{"compound": "amorphous InGaZnO4 (a-InGaZnO4)", "system": "O atom (bonded to 2 Ga and 1 Zn; 2.76 Å from the defect) at an O vacancy holding one H (charge -1; as H on metal; the missing O was bonded to 2 Ga and 1 Zn; nearest metals Ga at 1.9 Å, Zn at 2.5 Å, Ga at 2.9 Å, Ga at 3.1 Å and In at 3.6 Å)", "method": "r2SCAN meta-GGA", "remark": "not checked against measurements; a learned potential made the glass; metals trap two of the electrons, and in HSE06 such forms are almost never as stable as charge +1; includes a lasting rearrangement of the glass; without the cell's charged background, about 0.2 eV higher per unit of positive charge; with the core hole its sign may differ", "initial-state O 1s binding-energy shift (relative to its element's mean in the defect-free film) [eV]": 0.01, "initial-state O 1s binding-energy shift (relative to the same atom without the defect) [eV]": 0.26}